Calculated properties

compound  space group  functional  formation energy referenced to the I4/mmm phases of MgZn2O3 and CdZn2O3 [meV per atom]
Zn4CdMgO6  Cmmm  DFT (LDA)  16.69